* In2Ca3Si3O12 (space group Ia-3d): r²SCANh computed minimum direct band gap 5.52 eV, density ρ 4.47 g cm⁻³, signed distance to the hull of all other phases (positive above) -22 meV atom⁻¹
* TiMgDy2O6 (space group P2_1/c): DFT-HSE06 cell volume per atom 11.2 Å³ per atom
* cubic perovskite CsCaF3 (space group Pm-3m): DFT-r2SCAN phonon thermal conductivity κ_ph in the direction where it is highest, from the Boltzmann equation with r2SCAN at 300 K 2.90 W/(m·K)
* Rb2Tl4O7 (space group P-31m): r²SCAN+rVV10 cell volume per atom 16.9 Å³ per atom
* AlY3O6(21-34) slab (space group R-3): DFT-r2SCAN surface energy σ 1.34 J m⁻²
* Rh2SrB2(111) slab (space group Fddd): DFT-r2SCAN WF 2.65 eV
* Ca2AsI (space group R-3m): DFT-HSE06 computed band gap 2.25 eV
* La3NaTe4 (space group I4/mmm): r²SCAN+rVV10 formation energy from the elements -1.75 eV per atom
* Nb2CS MAX phase: isotropic Eliashberg theory in r²SCAN superconducting critical temperature T_c (isotropic Migdal–Eliashberg, r2SCAN, with any spin–orbit coupling correction) 11.3 K
* chalcopyrite AlCuSe2, temperature: 300: r²SCAN+rVV10 κ_L,c(300 K) from DFT (r2SCAN) + phonon BTE 6.45 W/(m·K)
* Tb2BaTe4(100) slab (space group Pnma): DFT-r2SCAN surface energy σ 0.41 J m⁻²
* CuAlGeS4 (space group I-4): DD-r²SCANH with spin-orbit coupling computed band gap 3.36 eV